Calculated properties

According to a mean-field microkinetic model on RPBE//rev-vdW-DF2 (worse than guessing on published processes), ABC-type thermal ALD of Rh on Rh(111) (A = [RhCl(CO)2]2, B = O2, C = CH3OH) (doses: 10 Pa for 2 s then 100 Pa for 10 s then 100 Pa for 10 s, with 5 s purges) (remark: this model missed its lab check; the model has no sink for the precursor's carbon, so any that stays limits growth; no growth of Rh, with solid RhO2 favoured; that may be false, as this functional puts deposition too far uphill) has a net areal density of Rh atoms added per cycle at 200 °C of 0.00 atoms/nm².